Relaxed structures from a DFT study of these cases:
- an O vacancy with added F near the interface of Al2O3 on In-terminated InP(001)
- an O vacancy near the interface of Al2O3 on In-terminated InP(001)

They can include metastable forms and reference structures, such as a clean host or a free molecule. Learned potentials proposed many of the starting structures, and made any amorphous part.

A periodic cell (Al58FH2In56O97P48, charge +1), relaxed in HSE06:
262
Lattice="11.8136 0 0 0 11.8136 0 0.3338 0.4991 31.6408" pbc="T T T"
In 6.438 5.825 0.003
In 0.56 0.15 0.131
In 8.962 3.125 0.136
In 11.482 6.371 0.176
O 7.885 10.826 0.153
In 2.789 3.377 0.267
In 6.082 0.035 0.486
In 2.97 9.086 0.966
In 8.939 9.246 0.981
P 4.561 4.791 1.555
P 7.442 1.796 1.691
P 10.303 4.676 1.681
P 1.59 1.741 1.831
P 1.381 7.431 1.828
P 7.331 7.501 1.805
P 10.68 10.786 1.879
P 4.557 10.623 2.055
In 5.927 3.283 3.135
In 8.99 0.322 3.2
In 11.832 3.209 3.17
In 3.074 6.078 3.211
In 8.867 6.085 3.262
In 0.082 9.108 3.325
In 2.994 0.326 3.397
In 5.984 8.989 3.393
P 4.579 1.77 4.722
P 10.405 1.767 4.731
P 1.572 4.608 4.662
P 7.414 4.62 4.734
P 10.397 7.566 4.701
P 7.537 10.563 4.665
P 4.442 7.56 4.78
P 1.584 10.546 4.793
In 6.03 0.204 6.149
In 0.102 6.096 6.145
In 11.862 0.226 6.18
In 3.031 3.166 6.187
In 8.912 3.173 6.215
In 5.967 6.095 6.216
In 8.953 9.065 6.178
In 3.027 9.068 6.265
P 1.566 1.667 7.643
P 10.445 4.625 7.641
P 7.47 7.585 7.644
P 7.477 1.652 7.672
P 4.503 4.611 7.678
P 1.546 7.554 7.671
P 4.555 10.547 7.651
P 10.417 10.531 7.656
In 3.042 0.186 9.107
In 8.942 0.167 9.148
In 5.987 3.122 9.127
In 11.901 3.125 9.121
In 3.03 6.078 9.136
In 8.963 6.097 9.093
In 5.995 9.042 9.129
In 11.872 9.03 9.12
P 4.519 1.64 10.596
P 10.447 1.631 10.601
P 1.567 4.592 10.603
P 7.497 4.605 10.558
P 4.539 7.525 10.593
P 10.432 7.526 10.6
P 1.556 10.507 10.558
P 7.466 10.493 10.617
In 8.964 3.131 12.029
In 2.999 8.987 11.99
In 3.053 3.119 12.056
In 11.902 6.04 12.085
In 6.047 6.057 12.061
In 8.928 8.973 12.054
In 11.902 11.937 12.08
In 5.986 11.978 12.074
P 1.562 1.664 13.519
P 7.508 1.654 13.498
P 4.602 4.539 13.535
P 1.57 7.537 13.531
P 4.462 10.442 13.456
P 10.414 10.411 13.503
P 10.418 4.567 13.562
P 7.504 7.493 13.591
In 3.14 6.086 14.897
In 5.978 9.039 14.927
In 3.004 11.924 14.905
In 8.973 11.95 14.93
In 11.788 2.994 15.03
In 6.054 3.053 15.044
In 11.782 8.87 15.034
In 9.024 6.042 15.107
P 1.713 4.525 16.317
P 1.408 10.53 16.341
P 4.763 1.257 16.4
P 7.332 10.608 16.368
P 10.576 1.314 16.478
P 4.644 7.463 16.477
P 7.55 4.494 16.658
P 10.561 7.314 16.672
In 3.236 2.868 17.391
In 3.026 9.035 17.527
In 8.902 9.005 17.463
In 8.969 2.665 17.805
In 6.369 6.304 18.013
In 1.118 5.822 18.352
O 1.514 7.811 18.362
In 6.278 11.964 18.401
O 9.826 10.621 18.502
In 11.871 11.178 18.45
F 1.453 2.558 18.65
O 7.344 8.016 18.648
H 10.317 3.216 18.959
O 7.777 1.527 19.14
O 4.388 3.142 19.102
O 2.392 10.163 19.243
Al 11.849 2.736 19.679
O 3.016 5.826 19.663
O 7.362 10.629 19.748
O 4.575 0.421 19.812
Al 1.256 8.742 19.818
O 4.918 9.432 19.752
O 11.904 0.862 19.853
O 0.337 4.576 19.864
Al 6.596 9.055 19.891
Al 4.236 4.622 19.994
O 5.713 5.661 20
Al 9.094 10.788 20.072
O 11.722 9.756 20.17
Al 3.77 10.651 20.26
Al 4.566 2.045 20.663
O 11.844 7.231 20.65
Al 7.922 1.592 20.927
O 9.451 0.419 21.124
O 6.242 2.565 21.121
O 2.366 8.344 21.131
Al 2.902 6.728 21.168
O 9.305 9.424 21.158
O 11.225 2.596 21.306
Al 12.029 5.615 21.297
O 3.699 3.602 21.393
O 6.913 8.083 21.386
Al 10.928 8.606 21.435
Al 5.984 6.58 21.522
Al 11.43 0.809 21.604
O 8.588 3.111 21.829
O 3.044 10.72 21.952
O 1.867 5.626 22.129
O 7.295 0.432 22.193
O 4.342 6.697 22.151
O 4.291 1.159 22.317
Al 6.974 3.682 22.319
Al 10.234 3.429 22.443
O 10.772 5.106 22.426
O 1.232 1.085 22.547
Al 8.349 8.581 22.503
O 6.793 5.418 22.589
O 9.859 7.595 22.609
Al 2.104 9.31 22.608
O 0.293 9.164 22.717
Al 2.882 4.237 22.801
Al 5.885 1.094 23.002
O 10.838 11.577 23.032
Al 8.945 11.669 22.976
Al 2.8 12.175 23.013
O 8.539 10.046 23.64
O 6.487 2.69 23.676
Al 10.143 6.269 23.716
O 10.939 2.602 23.784
O 2.873 8.197 23.788
O 1.551 3.767 23.866
O 4.163 4.781 23.871
Al 0.922 2.098 24.019
Al 3.779 6.639 24.029
O 7.617 7.773 23.967
Al 11.751 10.378 23.959
O 8.861 1.154 24.224
O 1.773 10.461 24.218
Al 7.105 6.131 24.282
O 8.861 5.273 24.435
O 2.807 1.268 24.558
O 11.669 6.479 24.621
O 6.155 0.45 24.676
O 5.327 6.967 24.794
Al 7.348 1.736 24.893
Al 1.072 5.203 24.92
Al 2.397 9.103 25.232
Al 8.208 9.061 25.167
Al 10.252 1.772 25.279
O 2.567 6.005 25.335
Al 5.012 4.51 25.398
O 6.726 4.828 25.422
O 10.967 9.722 25.393
O 12.036 1.368 25.459
O 6.389 9.645 25.529
O 9.473 7.662 25.664
Al 8.468 4.237 25.94
Al 11.371 7.895 25.87
Al 5.42 8.267 26.028
Al 3.675 1.412 26.103
O 10.164 3.439 26.141
O 4.605 2.967 26.159
Al 6.091 11.264 26.171
O 7.822 2.588 26.278
O 3.735 8.839 26.327
O 1.243 8.438 26.357
O 1.004 4.376 26.493
O 9.699 0.578 26.602
O 8.595 9.81 26.801
O 4.567 11.853 26.798
Al 10.266 10.623 26.908
O 4.471 5.367 26.956
Al 0.756 1.035 27.063
Al 2.605 5.152 27.156
O 11.093 6.671 27.208
Al 9.33 6.757 27.196
O 6.561 7.516 27.192
O 2.392 1.501 27.343
Al 11.41 3.688 27.347
O 12.055 11.243 27.29
O 8.596 5.191 27.446
O 6.939 12.188 27.462
Al 8.405 1.412 27.7
Al 2.602 8.176 27.724
Al 4.795 3.707 27.915
O 11.555 2.075 28.095
O 1.922 6.52 28.072
Al 5.552 6.41 28.23
Al 7.662 8.968 28.183
O 3.063 3.87 28.372
O 10.792 9.521 28.421
O 4.161 7.614 28.488
O 6.059 9.761 28.492
O 6.122 4.725 28.633
Al 12.089 6.25 28.571
O 8.839 7.594 28.602
Al 5.38 12.245 28.59
O 4.882 2.149 28.661
O 8.493 2.82 28.802
O 2.013 9.595 28.84
Al 0.411 10.419 28.808
Al 7.851 4.4 28.933
O 11.688 4.548 28.885
Al 3.064 2 28.988
O 9.215 0.468 29.147
O 3.686 12.027 29.372
Al 10.721 1.288 29.487
Al 5.188 8.64 29.504
Al 9.981 8.493 29.667
O 8.448 9.654 29.681
O 11.511 7.247 29.815
O 6.13 7.189 29.892
O 11.82 11.758 29.943
Al 3.035 10.566 29.969
Al 8.059 11.297 30.043
O 6.441 12.064 30.063
O 1.719 2.217 30.155
Al 0.579 3.576 30.24
O 8.101 4.954 30.633
O 10.909 2.581 30.748
O 4.204 9.438 30.67
H 4.238 3.075 30.832
O 1.315 4.806 31.247
O 10.288 8.473 31.419
O 2.128 10.849 31.431

A periodic cell (Al58FH2In56O97P48, net moment 1 μB), relaxed in HSE06:
262
Lattice="11.8136 0 0 0 11.8136 0 0.3338 0.4991 31.6408" pbc="T T T"
In 6.452 5.742 0.016
In 0.526 0.149 0.087
O 7.873 10.822 0.114
In 8.992 3.086 0.161
In 2.767 3.334 0.233
In 11.49 6.344 0.184
In 6.079 0.043 0.436
In 8.927 9.239 0.934
In 2.945 9.109 0.987
P 4.532 4.763 1.55
P 7.427 1.786 1.695
P 10.301 4.67 1.697
P 1.555 1.732 1.82
P 1.369 7.436 1.839
P 7.322 7.494 1.784
P 10.651 10.789 1.865
P 4.557 10.651 2.039
In 5.909 3.28 3.137
In 8.973 0.321 3.204
In 11.831 3.214 3.183
In 3.068 6.085 3.209
In 8.857 6.101 3.26
In 0.056 9.122 3.317
In 2.983 0.344 3.382
In 5.979 9.003 3.37
P 4.548 1.791 4.731
P 10.377 1.79 4.734
P 1.551 4.637 4.674
P 7.389 4.645 4.726
P 10.372 7.592 4.706
P 7.507 10.584 4.674
P 4.424 7.593 4.769
P 1.562 10.572 4.778
In 6.004 0.237 6.162
In 11.847 0.259 6.172
In 3.011 3.2 6.201
In 8.889 3.212 6.216
In 0.079 6.133 6.159
In 5.949 6.133 6.209
In 8.933 9.098 6.186
In 3.008 9.107 6.258
P 1.531 1.709 7.647
P 7.436 7.631 7.647
P 7.443 1.707 7.678
P 4.477 4.667 7.677
P 10.4 4.681 7.654
P 1.517 7.613 7.675
P 4.514 10.596 7.664
P 10.396 10.58 7.651
In 3.003 0.241 9.132
In 8.926 0.228 9.141
In 5.961 3.192 9.14
In 11.863 3.176 9.121
In 3.007 6.144 9.138
In 8.924 6.164 9.121
In 5.966 9.097 9.137
In 11.852 9.102 9.137
P 4.472 1.726 10.597
P 10.407 1.695 10.611
P 1.518 4.667 10.578
P 7.447 4.686 10.591
P 4.503 7.598 10.602
P 10.387 7.625 10.615
P 1.511 10.582 10.603
P 7.447 10.563 10.6
In 5.975 0.254 12.043
In 8.932 3.204 12.047
In 2.978 9.061 12.025
In 11.855 0.216 12.133
In 2.997 3.217 12.055
In 5.991 6.146 12.11
In 11.863 6.122 12.069
In 8.896 9.083 12.092
P 4.474 10.545 13.424
P 1.52 1.779 13.536
P 7.429 1.767 13.496
P 1.545 7.574 13.532
P 4.495 4.65 13.555
P 10.396 4.655 13.552
P 7.473 7.597 13.617
P 10.338 10.543 13.584
In 3.054 0.255 14.868
In 8.879 0.317 15.001
In 5.928 3.14 15.047
In 3.045 6.136 15.023
In 11.795 8.959 14.999
In 5.935 9.154 14.953
In 11.856 3.212 15.077
In 8.933 6.048 15.1
P 1.431 10.646 16.189
P 7.278 10.736 16.416
P 4.695 1.392 16.455
P 10.369 1.726 16.494
P 4.587 7.609 16.492
P 7.4 4.607 16.601
P 1.572 4.711 16.561
P 10.479 7.407 16.628
In 3.174 3.011 17.49
In 2.918 9.146 17.499
In 8.893 9.169 17.492
In 6.393 6.507 17.967
In 11.705 11.812 17.951
In 8.903 3.073 18.071
In 0.425 6.229 18.371
O 1.38 8.043 18.429
O 10.025 10.62 18.477
In 6.37 11.98 18.583
O 7.435 8.138 18.668
F 1.522 2.239 18.822
O 7.901 1.545 19.15
O 4.374 3.25 19.16
H 9.708 4.135 19.18
O 2.532 10.266 19.269
O 3.301 5.934 19.673
O 4.565 0.507 19.81
Al 1.268 9.11 19.825
O 7.709 10.666 19.773
O 0.564 4.675 19.919
O 6 5.799 19.936
O 5.154 9.633 19.873
Al 4.536 4.779 19.974
Al 6.811 9.169 19.995
Al 9.537 10.687 20.168
Al 1.064 3.027 20.294
Al 3.882 10.727 20.312
O 11.643 9.841 20.44
O 11.656 7.134 20.605
Al 4.424 2.151 20.712
Al 8.01 1.469 20.942
O 11.406 2.387 21.016
O 6.266 2.167 21.125
Al 3.024 6.809 21.118
O 2.252 8.352 21.118
O 9.682 0.378 21.247
O 2.542 2.919 21.238
O 9.359 9.377 21.327
Al 0.343 5.659 21.362
O 7.02 8.12 21.441
Al 6.09 6.628 21.538
Al 10.954 8.521 21.547
O 4.723 3.976 21.566
O 8.551 3.069 21.689
O 3.091 10.656 22.002
Al 10.256 3.322 22.103
Al 6.644 3.66 22.124
O 2.016 5.665 22.11
Al 11.274 0.913 22.165
O 4.449 6.836 22.151
O 7.405 12.064 22.193
O 4.27 1.151 22.343
O 10.882 4.949 22.387
Al 3.017 4.092 22.565
O 6.871 5.4 22.552
Al 8.385 8.498 22.613
O 1.198 0.888 22.654
O 9.867 7.463 22.689
Al 2.106 9.253 22.654
Al 5.958 1.077 22.809
O 0.306 9.002 22.868
Al 2.846 12.116 23.017
Al 8.902 11.52 23.105
O 10.893 2.274 23.417
O 10.767 11.442 23.355
O 6.477 2.672 23.575
Al 10.207 6.079 23.682
O 1.576 3.732 23.779
O 2.878 8.124 23.806
O 8.521 9.924 23.779
O 4.093 4.74 23.857
Al 3.768 6.56 23.958
O 7.572 7.675 24.033
Al 1.146 2.04 24.062
Al 11.773 10.225 24.093
O 8.788 1.114 24.226
Al 7.208 5.987 24.235
O 1.787 10.37 24.299
O 8.9 5.184 24.438
O 6.125 0.425 24.582
O 2.8 1.255 24.561
O 11.689 6.353 24.627
Al 7.269 1.753 24.828
Al 1.15 5.109 24.885
O 5.259 6.805 24.874
Al 10.241 1.658 25.163
Al 8.172 8.932 25.262
Al 2.403 8.984 25.273
O 12.037 1.465 25.436
Al 4.985 4.629 25.39
O 6.741 4.765 25.422
O 2.589 5.949 25.395
O 10.962 9.57 25.493
O 6.347 9.566 25.563
O 9.436 7.571 25.741
Al 8.471 4.148 25.914
Al 11.357 7.769 25.893
O 10.178 3.341 25.991
Al 5.398 8.159 26.038
Al 3.699 1.43 26.096
O 4.586 3.01 26.128
Al 6.067 11.237 26.064
O 7.791 2.517 26.264
O 1.24 8.324 26.391
O 3.73 8.752 26.381
O 9.717 0.487 26.539
O 1.017 4.289 26.466
O 4.561 11.831 26.742
O 8.567 9.724 26.869
Al 10.24 10.532 26.93
Al 0.734 1.002 27.03
O 4.476 5.354 27.033
Al 2.599 5.101 27.16
O 11.084 6.56 27.225
Al 9.321 6.66 27.244
O 2.379 1.464 27.311
Al 11.387 3.619 27.264
O 6.54 7.47 27.25
O 12.056 11.201 27.26
O 8.633 5.068 27.448
O 6.924 12.099 27.406
Al 8.399 1.313 27.622
Al 2.592 8.098 27.765
Al 4.803 3.67 27.89
O 11.518 2.023 28.063
O 1.914 6.44 28.122
Al 7.64 8.877 28.237
Al 5.537 6.351 28.284
O 3.065 3.809 28.376
O 10.797 9.469 28.447
Al 5.379 12.181 28.536
O 4.877 2.088 28.601
Al 12.079 6.158 28.587
O 4.138 7.559 28.569
O 6.074 9.709 28.608
O 6.144 4.651 28.651
O 8.834 7.501 28.653
O 8.544 2.708 28.77
O 11.664 4.455 28.838
Al 0.407 10.394 28.792
Al 7.869 4.284 28.924
O 1.996 9.548 28.858
Al 3.062 1.95 28.95
O 9.2 12.161 29.069
O 3.684 11.971 29.333
Al 10.656 1.249 29.441
Al 5.17 8.582 29.568
Al 9.99 8.429 29.683
O 8.457 9.567 29.735
O 11.474 7.149 29.827
O 6.118 7.122 29.938
O 11.789 11.738 29.916
Al 3.026 10.528 29.967
Al 8.029 11.224 30
O 6.439 12.053 30.023
O 1.725 2.164 30.139
Al 0.565 3.511 30.192
O 8.11 4.859 30.63
O 10.898 2.518 30.736
O 4.176 9.405 30.712
H 4.26 3.019 30.852
O 1.29 4.75 31.205
O 10.339 8.459 31.434
O 2.119 10.858 31.425

A periodic cell (Al58FH2In56O97P48, net moment 1 μB), relaxed in HSE06:
262
Lattice="11.8136 0 0 0 11.8136 0 0.3338 0.4991 31.6408" pbc="T T T"
In 6.453 5.757 0.007
In 0.533 0.158 0.083
O 7.888 10.829 0.115
In 8.991 3.1 0.154
In 2.767 3.35 0.236
In 11.498 6.347 0.17
In 6.091 0.039 0.449
In 8.935 9.24 0.935
In 2.95 9.105 0.974
P 4.545 4.763 1.551
P 7.441 1.786 1.697
P 10.311 4.671 1.693
P 1.568 1.73 1.817
P 1.38 7.429 1.831
P 7.333 7.491 1.784
P 10.665 10.784 1.863
P 4.564 10.637 2.039
In 5.919 3.273 3.14
In 8.987 0.312 3.205
In 11.836 3.205 3.181
In 3.077 6.077 3.21
In 8.866 6.092 3.261
In 0.066 9.111 3.316
In 2.991 0.332 3.382
In 5.986 8.99 3.374
P 4.563 1.773 4.73
P 10.394 1.771 4.739
P 1.566 4.618 4.672
P 7.404 4.629 4.731
P 10.387 7.575 4.707
P 7.524 10.565 4.672
P 4.44 7.572 4.774
P 1.576 10.553 4.781
In 6.018 0.212 6.162
In 11.86 0.233 6.183
In 3.023 3.176 6.203
In 8.902 3.188 6.222
In 0.092 6.108 6.159
In 5.962 6.109 6.22
In 8.945 9.075 6.189
In 3.02 9.082 6.264
P 1.554 1.677 7.655
P 7.462 1.673 7.681
P 4.494 4.632 7.684
P 10.423 4.648 7.657
P 1.536 7.575 7.679
P 7.457 7.601 7.655
P 10.412 10.546 7.661
P 4.536 10.563 7.665
In 3.028 0.202 9.139
In 5.975 3.149 9.147
In 11.88 3.138 9.131
In 3.021 6.101 9.149
In 8.947 6.126 9.127
In 5.986 9.064 9.146
In 11.868 9.055 9.142
In 8.938 0.19 9.154
P 10.431 1.649 10.621
P 4.503 1.672 10.613
P 1.542 4.614 10.597
P 7.476 4.635 10.588
P 4.525 7.554 10.607
P 10.415 7.573 10.629
P 1.536 10.531 10.597
P 7.462 10.525 10.62
In 2.999 9.016 12.03
In 5.998 0.208 12.088
In 3.013 3.145 12.071
In 8.947 3.151 12.059
In 6.021 6.094 12.1
In 11.884 6.06 12.092
In 8.924 9.04 12.1
In 11.88 11.967 12.132
P 7.488 1.698 13.538
P 4.54 4.578 13.541
P 1.568 7.529 13.54
P 4.478 10.493 13.456
P 1.544 1.691 13.554
P 10.425 4.577 13.573
P 7.498 7.543 13.609
P 10.363 10.497 13.593
In 3.024 11.962 14.932
In 3.102 6.084 14.983
In 11.825 8.928 15.008
In 5.976 9.106 14.955
In 8.966 0.279 15.083
In 11.808 3.041 15.101
In 5.983 3.096 15.053
In 8.951 5.99 15.089
P 1.419 10.562 16.307
P 1.627 4.578 16.439
P 7.298 10.693 16.421
P 4.716 1.345 16.458
P 4.641 7.524 16.473
P 7.458 4.538 16.615
P 10.486 7.364 16.621
P 10.519 1.522 16.656
In 3.188 2.943 17.509
In 2.969 9.027 17.51
In 8.899 9.12 17.51
In 8.992 2.972 18.05
In 6.436 6.438 17.967
In 0.487 6.06 18.16
O 1.462 7.833 18.389
In 11.862 11.414 18.434
In 6.279 12.059 18.52
O 9.882 10.624 18.571
O 7.403 8.123 18.668
F 1.498 2.268 18.829
O 7.869 1.528 19.166
O 4.381 3.2 19.18
H 9.713 4.089 19.172
O 2.457 10.124 19.247
O 3.356 5.897 19.669
O 4.482 0.457 19.818
Al 1.258 8.811 19.831
O 7.465 10.7 19.8
O 0.556 4.734 19.884
O 5.009 9.49 19.852
Al 4.573 4.737 19.974
O 6.041 5.758 19.952
Al 6.682 9.136 19.957
Al 9.208 10.827 20.166
Al 1.046 3.076 20.289
O 11.76 9.839 20.291
Al 3.794 10.657 20.279
O 11.773 7.289 20.631
Al 4.369 2.107 20.732
Al 7.948 1.538 20.961
O 11.379 2.454 21.014
O 6.214 2.178 21.139
Al 3.088 6.765 21.118
O 2.339 8.305 21.139
O 9.606 0.458 21.242
O 2.523 2.936 21.235
Al 0.354 5.745 21.319
O 9.35 9.5 21.303
O 7.018 8.141 21.42
Al 6.11 6.632 21.537
Al 10.95 8.655 21.494
O 4.706 3.991 21.59
O 8.5 3.132 21.692
O 3.052 10.667 21.976
Al 10.216 3.402 22.089
Al 6.598 3.69 22.139
O 2.021 5.666 22.088
Al 11.239 0.997 22.17
O 4.48 6.832 22.174
O 7.372 12.103 22.214
O 10.864 5.036 22.328
O 4.23 1.146 22.368
Al 3.014 4.113 22.566
O 6.87 5.421 22.57
O 9.879 7.555 22.637
Al 8.381 8.564 22.586
Al 2.115 9.257 22.62
O 1.171 0.931 22.672
Al 5.918 1.095 22.837
O 0.311 9.127 22.804
Al 2.803 12.091 23.041
Al 8.877 11.582 23.117
O 10.742 11.509 23.339
O 10.836 2.345 23.405
O 6.433 2.7 23.59
Al 10.202 6.164 23.643
O 1.575 3.767 23.782
O 2.874 8.156 23.806
O 8.515 9.976 23.768
O 4.088 4.761 23.875
Al 3.783 6.591 23.975
O 7.594 7.722 24.011
Al 1.176 2.077 24.077
Al 11.785 10.31 24.067
O 8.759 1.162 24.241
Al 7.197 6.042 24.238
O 1.81 10.436 24.284
O 8.913 5.253 24.427
O 6.103 0.46 24.608
O 2.796 1.272 24.576
O 11.693 6.414 24.59
Al 7.241 1.797 24.848
Al 1.144 5.16 24.873
O 5.287 6.859 24.861
Al 10.229 1.712 25.15
Al 8.182 8.977 25.246
Al 2.415 9.04 25.26
O 12.028 1.51 25.422
Al 5.006 4.604 25.38
O 6.754 4.795 25.409
O 2.584 5.996 25.388
O 10.981 9.627 25.461
O 6.362 9.601 25.561
O 9.454 7.626 25.725
Al 8.484 4.195 25.898
Al 11.37 7.822 25.873
O 10.18 3.388 25.984
Al 5.41 8.198 26.037
Al 3.708 1.435 26.105
O 4.614 3.003 26.129
Al 6.075 11.263 26.083
O 7.794 2.567 26.27
O 1.25 8.375 26.375
O 3.742 8.797 26.366
O 9.724 0.532 26.533
O 1.016 4.332 26.453
O 4.564 11.841 26.766
O 8.581 9.768 26.856
Al 10.252 10.575 26.913
Al 0.734 1.044 27.017
O 4.489 5.365 27.004
Al 2.609 5.135 27.142
O 11.101 6.6 27.2
Al 9.338 6.7 27.222
O 6.561 7.497 27.236
O 12.062 11.24 27.245
O 2.382 1.488 27.312
Al 11.39 3.66 27.258
O 8.645 5.111 27.436
O 6.931 12.141 27.412
Al 8.41 1.353 27.62
Al 2.604 8.134 27.745
Al 4.811 3.692 27.887
O 11.524 2.063 28.054
O 1.928 6.477 28.104
Al 7.66 8.912 28.224
Al 5.554 6.373 28.262
O 3.071 3.839 28.356
O 10.811 9.501 28.43
O 4.157 7.584 28.535
Al 5.386 12.211 28.549
O 4.882 2.117 28.61
O 6.157 4.676 28.633
Al 12.091 6.196 28.567
O 8.853 7.535 28.635
O 6.088 9.732 28.594
O 8.569 2.746 28.766
O 11.674 4.495 28.831
O 2.01 9.581 28.84
Al 0.42 10.428 28.774
Al 7.885 4.318 28.911
Al 3.065 1.98 28.952
O 9.209 12.195 29.068
O 3.691 12.002 29.346
Al 10.666 1.283 29.433
Al 5.183 8.601 29.55
Al 10.008 8.459 29.67
O 8.473 9.597 29.722
O 11.495 7.184 29.811
O 6.123 7.139 29.926
O 11.802 11.769 29.902
Al 3.035 10.55 29.962
Al 8.046 11.251 30.001
O 6.45 12.072 30.03
O 1.727 2.198 30.134
Al 0.569 3.543 30.186
O 8.117 4.882 30.623
O 10.905 2.548 30.729
O 4.184 9.418 30.694
H 4.25 3.06 30.828
O 1.294 4.777 31.206
O 10.342 8.466 31.424
O 2.122 10.862 31.419
